Simulation summary

Formula & Space group & Case & Method & Result \\
\hline
Hf2TiNi4Sb4 & I-42m & - & r2SCAN & largest longitudinal e 0.13 C/m²; largest longitudinal d 1.0 pC/N; largest shear d 2.0 pC/N; size of hydrostatic d 0.0 pC/N; largest longitudinal g 4.8 mV m/N; largest thickness coupling k2 0.0 % \\
Cd$_{4}$Te$_{3}$Se & Pmm2 & hole carriers & HSE06 + spin-orbit coupling & Seebeck coefficient at 300 K (doping 1e+18 per cm³) 425 μV/K; Seebeck coefficient at 300 K (doping 1e+19 per cm³) 243 μV/K; Seebeck coefficient at 300 K (doping 1e+20 per cm³) 113 μV/K; Seebeck coefficient at 300 K (doping 1e+21 per cm³) 26 μV/K \\
MgAu2(SO4)4 & Fdd2 & - & r2SCAN & powder d 1.37 pm/V; largest d with pump and harmonic polarised alike 2.34 pm/V; Miller ratio 0.128 pm/V \\
BaZnOTe & P63mc & - & HSE06 & electronic permittivity 5.27; refractive index 2.30; birefringence 0.282; reflectance below the gap 0.154; electronic polarisability 14.3 Å³ per formula unit \\